First-principles data

Ag2Ge4As3P3 in #1 was studied in PBEsol+D3 (remark: doubtful: it includes the strain energy of another functional's geometry), where its energy of mixing from AgGe2P3 and AgGe2As3 in the Cc structure equals 13.56 meV/atom.
Ag2Ge4As5P in #1 was studied in r2SCAN, where its energy of mixing from AgGe2P3 and AgGe2As3 in the Cc structure equals 3.224 meV/atom.